DFT results

In9Ga3Se6TeS5 in P31m by PBE0@PBE → calculated Eg (direct) 1.948 eV